crystal  symmetry  case  functional  result
NiCoRuSi6  Imm2, no. 44  -  PET-OMat-S (machine-learned potential)  lowest ω_opt(Γ) (< 0 if imaginary) 116.3 1/cm
WAlN2  P-6m2, no. 187  -  PET-OMAD-S (machine-learned potential)  lowest ω_opt(Γ) (< 0 if imaginary) -131.4 1/cm
NbP  I41md  +0.8% biaxial strain in the (001) plane  GGA-PBEsol  lowest ω_opt(Γ) (< 0 if imaginary) 183.1 1/cm
PbTiSr2O6  Fm-3m, no. 225  -  GGA-PBEsol  lowest ω_opt(Γ) (< 0 if imaginary) -173.0 1/cm; ε_∞ (isotropic average) 5.581
Fe2Mn  P-3m1, no. 164  -  MEAM (force field)  lowest ω_opt(Γ) (< 0 if imaginary) 88.57 1/cm
WSeTe  -  2D form, in-plane ε_xx = ε_yy = +2.4%  Stillinger-Weber (force field)  lowest ω_opt(Γ) (< 0 if imaginary) 130.1 1/cm
TiSnS3Te  P3m1  -  LDA  lowest ω_opt(Γ) (< 0 if imaginary) 28.22 1/cm
MoSe2  -  sheet  revPBE  lowest ω_opt(Γ) (< 0 if imaginary) 154.6 1/cm